Calculated properties

dehydrated amorphous SiO₂ with strained, exposed Si sites and 1.4 free OH/nm², C atom (bonded to 3 H and Al; C-Al 1.95 Å) of intact adsorbed AlMe2(OiPr), 0.69 nm⁻² coverage | PBEsol ΔSCF on r2SCAN+rVV10 geometries (remark: not checked against measurements; one small patch, and a learned potential made the glass; the surface is metastable, as it has a lower form; at best metastable, as a reacted form is lower) | C 1s photoelectron binding-energy shift ΔEb, taking C bonded to 3 H and Al in gaseous Me2Al(O-i-Pr) as zero -0.07 eV
the gas-phase reaction MoBr4 + H2 → MoHBr3 + HBr | transition-state theory on r2SCAN-D4//ωB97M-V (remark: not checked against measurements; the saddle lies below the separated products; oxidative addition wasn't searched) | log10 of the pseudo-first-order rate coefficient (s⁻¹) at 200 °C under 100 Pa of the co-reactant -7.7 | log10 of the pseudo-first-order rate coefficient (s⁻¹) at 300 °C under 100 Pa of the co-reactant -5.5 | log10 of the pseudo-first-order rate coefficient (s⁻¹) at 400 °C under 100 Pa of the co-reactant -3.9
non-crystalline InGaZnO₄, O atom (bonded to 1 In, 1 Ga and 2 Zn; to 1 In, 1 Ga and 1 Zn without the defect; 3.62 Å from the defect) at interstitial H (charge +1; as a hydroxyl; nearest metals Ga at 2.4 Å, Zn at 2.6 Å, Ga at 2.6 Å, Ga at 3.1 Å and Zn at 3.1 Å) | r2SCAN (remark: such values missed their lab check; a learned potential made the glass) | C_Q(¹⁷O) -3.14 MHz | asymmetry ηQ of the quadrupole coupling tensor 0.53
β-phase Si₃N₄(0001) with mixed surface termination, 6.0 NH₂ plus 6.0 NH per nm², etch step (*N)2Si(OH)2 + HCOOH(g) → (*N)Si(OCHO)(OH)2 + *NH (HCOOH breaking the Si-N back bond; once the site has reacted with 1 H2O; the site also has a dative bond to *NH2), 1.50 nm² supercell | HSE06-D3(BJ)//r2SCAN+rVV10 (remark: r2SCAN+rVV10 missed its lab check on barriers) | activation energy from the adsorbed state 3.13 eV | transition-state energy relative to the separated reactants 2.40 eV | reverse activation barrier, Ea,rev 3.22 eV
TiN (Fm3̄m), iron diffusion by exchange with a vacancy, substituting for N, as a complex with a vacant N site | RPBE on r2SCAN geometries (remark: the same calculation in r2SCAN missed its lab check) | Ea for diffusion at constant cv 2.08 eV
Si(100)-(2×1):H with one H per dimer atom, reaction Si-H* + BuPO3H2 → Si-O2P(OH)Bu* + H2 (BuPO3H2 = butylphosphonic acid), lateral cell area 1.18 nm², under 10 Pa of gas | transition-state theory on rev-vdW-DF2//r2SCAN+rVV10 (remark: this method missed its lab check on sticking probabilities) | Arrhenius activation energy of the reaction from the adsorbed state at 250 °C 0.68 eV | log10 of the rate constant from the adsorbed state in s⁻¹ at 250 °C 5.1 | base-10 logarithm of the reverse rate coefficient in s⁻¹ at 250 °C -2.3 | log10 of the reactive sticking coefficient at 250 °C -8.1
m-HfO₂, nearest-neighbor C_O–V_O pair, -1 charge state, spin-1/2, at O sites with 4 and 3 Hf neighbors at average distances of 2.20 and 2.08 Å respectively, near-C1 symmetry | r2SCAN on HSE06 geometries | summed spin population Σρ(C) 0.06 electrons | summed spin population Σρ(Hf) 0.66 electrons | summed spin population Σρ(O) 0.28 electrons
a single Ru adatom on Mo(110) with Pd in a quarter of its top layer | r2SCAN+rVV10 (remark: the added element's arrangement is assumed) | nearest Mo neighbor distance in the transition-state geometry of the most favorable hop 2.16 Å | elevation above the unadsorbed surface's outermost atom at the activated state of the easiest hop 1.74 Å | QTAIM (Bader) charge at the saddle point of the lowest-barrier hop -0.32 e | abs(ms) of the adatom from Hirshfeld partitioning, saddle point of the lowest-barrier hop 0.00 μB
HCl adsorbed on Ru(0001) bearing a monolayer H overlayer in fcc hollows, molecularly adsorbed at 0.99 per nm² | r2SCAN+rVV10 | surface distortion energy 0.00 eV | deformation energy of the adsorbate 0.00 eV | interaction energy (E_int) of the distorted fragments, adsorbate and surface -0.18 eV | Ec^nl contribution to E_ads -0.11 eV | ZPE change on adsorption 0.01 eV | largest harmonic wavenumber of the adsorbed species 2844 cm⁻¹
polar orthorhombic (space group No. 29) Hf₀.₅Zr₀.₅O₂ with Sc on 6.25% of cation sites, compensating V_O on 1.56% and uncompensated V_O on 3.12% of O sites, 0 GPa, one Hf₁₅Zr₁₅Sc₂O₆₁ quasirandom supercell, spatially uniform +P to −P switching, cross-plane oxygen motion through Pbcm | HSE06 on r2SCAN+rVV10 geometries (remark: not checked against measurements) | ferroelectric switching energy barrier 180.2 meV per formula unit
gaseous TiCl(OtBu), name: (tert-butoxo)chlorotitanium | ωB97M-V//ωB97X-D3(BJ) (remark: not checked against measurements) | EA_ad 0.99 eV
gas-phase electron-impact dissociative ionization e + InHI₂ → InHI⁺ + I + 2e | PBE0-D3(BJ)//ωB97X-D3(BJ) (remark: not checked against measurements) | 0 K thermochemical limit for the reaction 9.87 eV